Compound; System; Method; Remark; Nuclear quadrupole coupling constant C_Q of ¹⁷O [MHz]
a-InGaZnO4 (low density, 5.53 g/cc); O atom (bonded to 3 In at 2.04 to 2.11 Å), quenched, defect-free, sample ID 2; LAK on r²SCAN geometries; "such values missed their lab check; a learned potential made the glass"; 4.70